First-principles data

According to PBEsol, Hf$_2$TiZrO$_8$ (P-42m, tetragonal) (remark: doubtful: the cell and its end members may not have kept one structure) has an energy relative to the composition-weighted average of Hf$_3$ZrO$_8$ and Ti$_3$ZrO$_8$ in their P-42m forms of -30.51 meV/atom.